Calculated properties

amorphous Si3N4 with 4.3 NH2 and 4.3 NH per nm², trichloro(cyclopentadienyl)hafnium adsorbed on a full inhibitor layer of acetylacetone (enol) (bound by Hacac + NH2* → C5H7O2* + NH3; 3.4 per nm²), 1.16 nm² cell
functional: ωB97M-V//r²SCAN+rVV10
remark: not checked against measurements; one patch of a glass that a learned potential made; the slab has a lower form
E_ads of the molecule (negative = bound): -1.18 eV